## RhUS3 (space group Pnma)
r²SCAN results
stiffness matrix element C11: 198 GPa
stiffness matrix element C12: 76.4 GPa
stiffness matrix element C13: 88.3 GPa
stiffness matrix element C22: 177 GPa
stiffness matrix element C23: 63.2 GPa
stiffness matrix element C33: 131 GPa

## Hf2ZrZn (space group P4mm)
r²SCAN results
stiffness matrix element C11: 179 GPa
stiffness matrix element C12: 54.3 GPa
stiffness matrix element C13: 95.3 GPa
stiffness matrix element C33: 133 GPa
stiffness matrix element C44: 84.6 GPa
stiffness matrix element C66: 43.8 GPa

## Ba3SnP3 (space group P2_1/c)
r2SCAN+rVV10 results
stiffness matrix element C44: 20.3 GPa
stiffness matrix element C55: 26.9 GPa
stiffness matrix element C66: 23.3 GPa
stiffness matrix element C15: -0.9 GPa
stiffness matrix element C25: 0.5 GPa
stiffness matrix element C35: 4.3 GPa

## AgSnGe2Te4 (space group P2/m)
r2SCAN+rVV10 results
stiffness matrix element C44: 32.8 GPa
stiffness matrix element C55: 33.9 GPa
stiffness matrix element C66: 27.6 GPa
stiffness matrix element C15: -14.1 GPa
stiffness matrix element C25: 14.1 GPa
stiffness matrix element C35: 0.5 GPa